Calculated properties

- Mg2SnCl6 (P-31m): r2SCAN+rVV10 mean Bader charge (Mg) 1.74 e, mean Bader charge (Sn) 1.40 e, mean Bader charge (Cl) -0.81 e
- Li₄NiPtO₆ (C2): r2SCAN+U energy above hull 0.0 meV/atom, density 6.11 g/cm³, formation energy with spin-orbit coupling -1.599 eV/atom